Calculated properties

aqueous-phase Hf–O bond breaking by the HF$_2$⁻ anion in hafnium silicate modeled by the HfF$_3$-OSi(OH)$_3$ cluster, 1 M etchant, 3 more waters treated explicitly, bond from the metal to the incoming group forms first | ωB97M-V/SMD//B3LYP-D4 (remark: this method missed its lab check; in ωB97M-V/SMD it lies below a neighboring minimum, so is no barrier from that side; includes the metal's uptake of water; the metal may hold too few waters; forms with a further bridge, which can be much lower, were left out) | ΔG‡ for H transfer via TS3 measured from the separated reactants at 25 °C -142.5 kJ mol⁻¹
the aqueous cleavage of the Si-N bond of Si(SiH3)2(NH2)-NHSiH3 (a cluster model of silicon-rich nitride) by HF, 3 further explicit waters, etchant at 1 mol/L, associative path | LC-ωPBE-D3(BJ)/SMD//B3LYP-D4 (remark: this method missed its lab check; no saddle was found, so a constrained structure stands in for it; in ωB97M-V/SMD it lies below a neighboring minimum, so is no barrier from that side) | G$_{rel}$ of the 3rd TS (Si-N bond-breaking step, T = 25 °C, zero at isolated reactants) -0.5 kJ mol⁻¹
hydrolytic Si–N scission by the acid H$_3$O⁺(aq) in a SiF$_3$-NHSiH$_3$ cluster representing silicon nitride, with 4 extra explicit water molecules and 1 M etchant, via an associative route | ωB97M-V/C-PCM//B3LYP-D4 (remark: this method missed its lab check; no saddle was found, so a constrained structure stands in for it; probably too high, as the hydronium must stay beside the bond) | G$_{rel}$ of the 3rd TS (Si-N bond-breaking step, T = 25 °C, zero at isolated reactants) 22.0 kJ mol⁻¹
H$_3$O⁺-mediated Si–C bond hydrolysis in Si(OH)$_3$–CH$_3$ (low-k SiCOH cluster model) in aqueous solution, 1 further explicit water, etchant at 1 mol/L, dissociative path | DLPNO-CCSD(T)/CBS//B3LYP-D4 plus ωB97M-V/SMD solvation (remark: this method missed its lab check; no saddle was found, so a constrained structure stands in for it; with so few waters the separated reactants lie too high, so the etchant seems too reactive) | ΔG(25 °C) for separated reactants → TS3 (H transfer accompanying Si–O formation) 154.7 kJ mol⁻¹
aqueous-phase Si–N bond cleavage by H2O in the silicon nitride model cluster Si(NH$_2$)$_2$(OH)-NHSiH$_3$, associative pathway in pure water, 2 extra explicit H2O | ωB97M-V/SMD//B3LYP-D4 (remark: this method missed its lab check; in ωB97M-V/SMD it lies below a neighboring minimum, so is no barrier from that side) | ΔG‡ for H transfer via TS3 measured from the separated reactants at 25 °C 32.9 kJ mol⁻¹
aqueous cleavage of the Si-O bond of Si(OSi(OH)3)F2-OSi(OH)3 (a cluster model of SiO2) by water (helped by H3PO4), with 3 extra explicit water molecules and 1 M etchant, via an associative route | LC-ωPBE-D3(BJ)/SMD//B3LYP-D4 (remark: this method missed its lab check; in ωB97M-V/SMD it lies below a neighboring minimum, so is no barrier from that side) | ΔG‡ for H transfer via TS3 measured from the separated reactants at 25 °C 29.1 kJ mol⁻¹
acetic acid-induced Ta–O scission in TaO(OH)$_2$-OTaO(OH)$_2$ (a cluster mimicking Ta$_2$O$_5$) in aqueous medium, 1 M etchant, 3 more waters treated explicitly, bond from the metal to the incoming group forms first | ωB97M-V/C-PCM//B3LYP-D4 (remark: this method missed its lab check; in ωB97M-V/SMD it lies below a neighboring minimum, so is no barrier from that side; includes the metal's uptake of water; the metal may hold too few waters; forms with a further bridge, which can be much lower, were left out) | ΔG‡ for H transfer via TS3 measured from the separated reactants at 25 °C -102.7 kJ mol⁻¹
the aqueous oxidation of the Si-Si bond of Si(SiH3)F2-SiH3 (a cluster model of silicon) by H2O2, 1 further explicit water, etchant at 1 mol/L, multistep oxidation | PBE0-D3(BJ)/SMD//B3LYP-D4 (remark: this method missed its lab check; a structure keeps a stray imaginary mode) | free energy of transition state 3 relative to the isolated reactants, Si-O bond forming while the Si-Si and O-O bonds break with H transfer, 25 °C 71.8 kJ mol⁻¹
Si-P bond breaking in the cluster SiF$_3$-PH$_2$, modelling phosphorus-doped silicon, by OH⁻ in aqueous solution, with 3 extra explicit water molecules and 1 M etchant, via an associative route | ωB97M-V/C-PCM//B3LYP-D4 (remark: this method missed its lab check; in ωB97M-V/SMD it lies below a neighboring minimum, so is no barrier from that side) | ΔG‡ for H transfer via TS3 measured from the separated reactants at 25 °C -47.3 kJ mol⁻¹
Si(OH)$_2$F–OSiH$_3$ + H2O (aqueous Si–O cleavage, SiO$_2$ cluster model), 1 extra explicit H2O, pure water, associative mechanism | DLPNO-CCSD(T)/CBS//B3LYP-D4 plus ωB97M-V/SMD solvation (remark: this method missed its lab check; in ωB97M-V/SMD it lies below a neighboring minimum, so is no barrier from that side) | G$_{rel}$ of the 3rd TS (Si-O bond-breaking step, T = 25 °C, zero at isolated reactants) 57.7 kJ mol⁻¹
breaking of the silicon–silicon bond in SiHF$_2$-SiH$_3$ (a molecular model of silicon) by the F⁻ anion with the NH$_4$⁺ cation in water, 3 additional explicit water molecules, 1 M preassociated etchant, associative pathway | PBE0-D3(BJ)/SMD//B3LYP-D4 (remark: this method missed its lab check; in ωB97M-V/SMD it lies below a neighboring minimum, so is no barrier from that side) | free energy of the third transition state (2 hydrogen transfers) relative to the isolated reactants at 25 °C 33.2 kJ mol⁻¹
the aqueous cleavage of the Si-H bond of SiH3-H by OH⁻ with N(CH3)4⁺, 3 further explicit waters, etchant at 1 mol/L, its parts already together, associative path | PBE0-D3(BJ)/SMD//B3LYP-D4 (remark: this method missed its lab check; in ωB97M-V/SMD it lies below a neighboring minimum, so is no barrier from that side) | ΔG‡ for H transfer via TS3 measured from the separated reactants at 25 °C 26.5 kJ mol⁻¹
HF-mediated Si–O bond scission in the SiGe model cluster SiH$_2$(GeH$_3$)-OH in water, with 3 extra explicit water molecules and 1 M etchant, via an associative route | r2SCAN-D4/SMD//B3LYP-D4 (remark: this method missed its lab check; no saddle was found, so a constrained structure stands in for it) | G$_{rel}$ of the 3rd TS (Si-O bond-breaking step, T = 25 °C, zero at isolated reactants) 22.0 kJ mol⁻¹
SiF$_3$–N(CH$_3$)SiH$_3$ + H2O (aqueous Si–N cleavage, SiCN cluster model), associative pathway in pure water, 3 extra explicit H2O | ωB97M-V/C-PCM//B3LYP-D4 (remark: this method missed its lab check; no saddle was found, so a constrained structure stands in for it) | G$_{rel}$ of the 3rd TS (Si-N bond-breaking step, T = 25 °C, zero at isolated reactants) -11.8 kJ mol⁻¹
the aqueous cleavage of the Si-N bond of Si(OSiH3)2(NH2)-NHSiH3 (a cluster model of silicon oxynitride) by water (helped by NH3), 3 further explicit waters, etchant at 1 mol/L, associative path | r2SCAN-D4/SMD//B3LYP-D4 (remark: this method missed its lab check; in ωB97M-V/SMD it lies below a neighboring minimum, so is no barrier from that side) | ΔG‡ for H transfer via TS3 measured from the separated reactants at 25 °C -5.3 kJ mol⁻¹
In(OH)$_2$(H$_2$O)-AsH$_2$ + H$_2$O$_2$ reaction in water (In–As bond oxidation, cluster model of InAs), explicit solvation by 4 extra waters, 1 molar etchant, oxidation in more than one elementary step | ωB97M-V/SMD//B3LYP-D4 (remark: this method missed its lab check; the vibrations don't confirm a saddle; includes the metal's uptake of water; the metal may hold too few waters) | G$_{rel}$ of the 3rd TS (In-As bond-breaking step, T = 25 °C, zero at isolated reactants) -269.6 kJ mol⁻¹
HF-mediated Ga–As bond scission in the GaAs model cluster Ga(OH)$_2$(H$_2$O)-AsH$_2$ in water, 1 M etchant, 2 more waters treated explicitly, bond from the metal to the incoming group forms first | r2SCAN-D4/SMD//B3LYP-D4 (remark: this method missed its lab check; in ωB97M-V/SMD it lies below a neighboring minimum, so is no barrier from that side; includes the metal's uptake of water; the metal may hold too few waters) | G$_{rel}$ of the 3rd TS (Ga-As bond-breaking step, T = 25 °C, zero at isolated reactants) -9.4 kJ mol⁻¹
breaking of the silicon–silicon bond in SiH$_2$(OH)-SiH$_3$ (a molecular model of silicon) by the F⁻ anion with the NH$_4$⁺ cation in water, 3 additional explicit water molecules, 1 M preassociated etchant, associative pathway | r2SCAN-D4/SMD//B3LYP-D4 (remark: this method missed its lab check; in ωB97M-V/SMD it lies below a neighboring minimum, so is no barrier from that side) | ΔG‡ for H transfer via TS3 measured from the separated reactants at 25 °C 35.3 kJ mol⁻¹
aqueous-phase reaction of HF$_2$⁻ with Si(SiH$_3$)F$_2$-SiH$_3$ (Si cluster model) that breaks the Si-Si bond, cluster-continuum, 1 added explicit waters, etchant at 1 M, addition–elimination via an adduct | DLPNO-CCSD(T)/CBS//B3LYP-D4 plus ωB97M-V/SMD solvation (remark: this method missed its lab check; in ωB97M-V/SMD it lies below a neighboring minimum, so is no barrier from that side; with so few waters the separated reactants lie too high, so the etchant seems too reactive) | G(TS3) − G(separated reactants) at 25 °C for forming the Si–F bond with 2 H transfers 58.4 kJ mol⁻¹
the aqueous cleavage of the Si-N bond of Si(NH2)2(OH)-NHSiH3 (a cluster model of silicon nitride) by OH⁻, 4 further explicit waters, etchant at 1 mol/L, associative path | PBE0-D3(BJ)/SMD//B3LYP-D4 (remark: this method missed its lab check; in ωB97M-V/SMD it lies below a neighboring minimum, so is no barrier from that side) | ΔG‡ for H transfer via TS3 measured from the separated reactants at 25 °C 38.0 kJ mol⁻¹ | Gibbs free energy of the fourth transition state (H transfer) relative to the separated reactants at 25 °C 36.6 kJ mol⁻¹ | free energy ΔG at 25 °C of transition state 5 (transfer of hydrogen) relative to the free reactants 26.3 kJ mol⁻¹
the aqueous cleavage of the Si-N bond of Si(OH)3-NHSiH3 (a cluster model of silicon nitride) by F⁻, 2 further explicit waters, etchant at 1 mol/L, associative path | PBE0-D3(BJ)/SMD//B3LYP-D4 (remark: this method missed its lab check; in ωB97M-V/SMD it lies below a neighboring minimum, so is no barrier from that side) | ΔG‡ for H transfer via TS3 measured from the separated reactants at 25 °C 48.3 kJ mol⁻¹ | ΔG$_{TS4}$ relative to the sum of the isolated reactants (Si-N scission, T = 25 °C) 39.5 kJ mol⁻¹
aqueous cleavage of the Si-N bond of Si(NHSiH$_3$)$_3$-NH$_2$ (a cluster model of silicon nitride) by the HO$_2$⁻ anion with its O-O bond intact, with 3 extra explicit water molecules and 1 M etchant, via an associative route | ωB97M-V/SMD//B3LYP-D4 (remark: this method missed its lab check; in ωB97M-V/SMD it lies below a neighboring minimum, so is no barrier from that side) | G$_{rel}$ of the 3rd TS (Si-N bond-breaking step, T = 25 °C, zero at isolated reactants) 8.0 kJ mol⁻¹
Ge-Ge bond oxidation by aqueous peracetic acid (Ge cluster model Ge(OH)$_2$F-GeH$_3$), explicit solvation by 3 extra waters, 1 molar etchant, oxidation in more than one elementary step | ωB97M-V/SMD//B3LYP-D4 (remark: this method missed its lab check; probably too high, as this functional overestimates saddles with a long O-O bond) | Gibbs energy of the third transition state relative to the separated reactants (Ge-O forms, Ge-Ge breaks and O-O breaks, 25 °C) 108.5 kJ/mol
H$_3$O⁺-mediated Si–N bond hydrolysis in SiF$_3$–N(CH$_3$)SiH$_3$ (SiCN cluster model) in aqueous solution, with 3 extra explicit water molecules and 1 M etchant, via an associative route | ωB97M-V/C-PCM//B3LYP-D4 (remark: this method missed its lab check; in ωB97M-V/SMD it lies below a neighboring minimum, so is no barrier from that side) | ΔG‡ for H transfer via TS3 measured from the separated reactants at 25 °C 15.2 kJ mol⁻¹